Computed values

formula, symmetry, method, remark, highest-frequency Γ mode without LO–TO splitting [cm^-1]
PbPtF6, R-3m, r²SCAN, has imaginary modes; without LO-TO splitting, 610
MgGa2GeO6, No. 15, r²SCAN, without LO-TO splitting, 823
Lu2Cu2O5, No. 33, r²SCAN, without LO-TO splitting, 638
TaRhGe, No. 216, r²SCAN, without LO-TO splitting, 240